Calculated properties

* Br-covered Si(111), reaction H2(g) + Br* → H* + HBr(g) (exchange with a surface group; the two bonds swap partners) at a surface Si atom, 1.15 nm² cell: transition-state theory on rev-vdW-DF2//r2SCAN+rVV10 (remark: not checked against measurements; a higher saddle may lie on the way) log10 r (r in s⁻¹ per free site), from the gas phase at 1 Torr and 400 °C -12.2, log10 r (r in s⁻¹ per free site), from the gas phase at 1 Torr and 600 °C -8.5, log10 r (r in s⁻¹ per free site), from the gas phase at 1 Torr and 800 °C -6.1, log10 r (r in s⁻¹ per free site), from the gas phase at 1 Torr and 1000 °C -4.5
* α-cristobalite SiO2(101) at a single-silanol coverage of 4.9 groups/nm², etch step (*O)3Si(NH2) + HCl(g) → (*O)2SiCl(NH2) + *OH (HCl breaking the Si-O back bond), 1.63 nm² cell: transition-state theory on HSE06-D3(BJ)//r2SCAN+rVV10 with a ωB97M-V cluster correction (remark: r2SCAN+rVV10 missed its lab check on barriers) log₁₀ of the barrier-crossing rate (s⁻¹ per free site) from the gas phase at 25 °C and 1 Torr -19.2, log₁₀ of the barrier-crossing rate (s⁻¹ per free site) from the gas phase at 250 °C and 1 Torr -10.1, log₁₀ of the barrier-crossing rate (s⁻¹ per free site) from the gas phase at 600 °C and 1 Torr -5.2, log10 of the forward rate constant (s⁻¹) at 25 °C, starting from the adsorbed reactant -15.7, log10 of the forward rate constant (s⁻¹) at 250 °C, starting from the adsorbed reactant -4.1, log10 of the forward rate constant (s⁻¹) at 600 °C, starting from the adsorbed reactant 2.0